DFT results

## CaNi3Al2 [P6/mmm, hexagonal], at 2 GPa
HSE06 results
frequency of the lowest Γ-point optical mode (negative values denote imaginary frequencies): -28.00 1/cm

## BeGa2SiN4 [I-42m, tetragonal]
PBEsol results
single-crystal elastic constant C13: 155.2 GPa
single-crystal elastic constant C33: 324.8 GPa
single-crystal elastic constant C44: 179.4 GPa
isotropic Poisson ratio (VRH): 0.240
longitudinal wave velocity of the polycrystalline aggregate: 8.788 km s⁻¹
polycrystalline shear wave velocity: 5.141 km s⁻¹

## BaPdO3 [P63mc, hexagonal]
r2SCAN results
static dielectric constant ε0: 14.9

## Mg5ZnTe6 [P-31m, trigonal], [0001] axis strained uniaxially by +1%
HSE06 results
theoretical minimum direct band gap: 0.585 eV
strain energy: 0.690 meV atom⁻¹
stress along the uniaxial loading direction (positive for tension): 0.860 GPa